At the AM05 level, YLi2B2C (I4/mmm) (lattice fixed to that of YNi2B2C) shows a density of states within about 0.2 eV of the Fermi level of 0.295 states/eV per atom.
At the GGA-PBEsol level, Na2ScBiSb (P4/nmm) shows a density of states within about 0.2 eV of the Fermi level of 0.811 states/eV per atom.
According to GGA-PBE, Nb2CoCuSn2 (P3m1) has a density of states within about 0.2 eV of the Fermi level of 0.812 states/eV per atom.
According to GGA-PBE, CsCl-type CoAl has a density of states within about 0.2 eV of the Fermi level of 0.440 states/eV per atom, a mean Fermi velocity of 3.130 10⁵ m/s and an energy relative to the Pmm2 structure of -315.6 meV/atom.
At the GGA-PBEsol level, NaAu4Bi2 (R-3m) shows a density of states within about 0.2 eV of the Fermi level of 0.281 states/eV per atom.
At the DFT-LDA level, NbSeTe (P-6m2) (under +2.25% shear between [11-20] and [0001]) shows a density of states within about 0.2 eV of the Fermi level of 1.063 states/eV per atom.
At the GGA-PBEsol level, MnFe3Co4 (Cm) (+0.8% biaxial strain in the (001) plane) (remark: doubtful) shows a density of states within about 0.2 eV of the Fermi level of 1.018 states/eV per atom.
According to SCAN, CoB (Pnma) (remark: doubtful) has a density of states within about 0.2 eV of the Fermi level of 0.168 states/eV per atom.